DFT results

Co3Au in Pm-3m was studied in PBEsol, where its ΔH_mix from the Fm-3m end members Au and Co equals 149.5 meV atom⁻¹, its Poisson's ratio (Hill) equals 0.286, its longitudinal sound velocity v_l (polycrystalline) equals 5.213 km/s, its S-wave velocity of the polycrystalline material equals 2.853 km/s and its Debye temperature (elastic) equals 412.6 K.